DFT results

r2SCAN+U+rVV10 run on SrMnInCl5 [C2/c] finished: site-averaged Mn spin moment (incl. induced contributions) = 5 μ_B
r2SCAN+U run on Pb2CoWO6 [No. 12] finished: site-averaged Co spin moment (incl. induced contributions) = 3 μ_B
r2SCAN+U run on CuMgGe2O6 [No. 15] finished: site-averaged Cu spin moment (incl. induced contributions) = 1 μ_B
r²SCAN run on CaVO2 [No. 166] finished: site-averaged V spin moment (incl. induced contributions) = 2.79 μ_B
r²SCAN run on Ta2Co2In [No. 127] finished: site-averaged Co spin moment (incl. induced contributions) = 0.75 μ_B
r²SCAN run on BaNd2NiO5 [Immm] finished: site-averaged Ni spin moment (incl. induced contributions) = 1.91 μ_B
r2SCAN+U run on BaCr2Nb2O11 [No. 5] finished: site-averaged Cr spin moment (incl. induced contributions) = 1 μ_B
r²SCAN run on Sm3IrO7 [No. 6] finished: site-averaged Ir spin moment (incl. induced contributions) = 2 μ_B
r²SCAN run on Tl3PaV2S6 [No. 12] finished: site-averaged V spin moment (incl. induced contributions) = 3 μ_B
r²SCAN run on Ba2CrTaS6 [No. 166] finished: site-averaged Cr spin moment (incl. induced contributions) = 2.93 μ_B
r²SCAN run on Na4NiRuO6 [C2] finished: site-averaged Ni spin moment (incl. induced contributions) = 1.08 μ_B, site-averaged Ru spin moment (incl. induced contributions) = 2.84 μ_B
r2SCAN+U run on Rb2Cu2NiF6 [No. 12] finished: site-averaged Ni spin moment (incl. induced contributions) = 2 μ_B
r²SCAN run on Fe2WO6 [Pnnm] finished: site-averaged Fe spin moment (incl. induced contributions) = 4.8 μ_B
r²SCAN run on Pd2RuF8 [No. 12] finished: site-averaged Pd spin moment (incl. induced contributions) = 2 μ_B, site-averaged Ru spin moment (incl. induced contributions) = 2 μ_B
r2SCAN+U run on Mn(HSO4)2 [No. 14] finished: site-averaged Mn spin moment (incl. induced contributions) = 5 μ_B
r2SCAN+U run on LiSrLa3FeO8 [No. 38] finished: site-averaged Fe spin moment (incl. induced contributions) = 4 μ_B